Simulation summary

[r2SCAN meta-GGA] Zn₃Al₂Se₆ (space group R3), Bi atom occupying a Se lattice site (site 1 of 4), 1 in every 24 substituted: lattice constant a = 6.889 Å, unit cell dimension c = 19.53 Å, average of the 4 shortest interatomic distances from the doping site = 2.656 Å, relative change in mean atomic volume = 1.584 %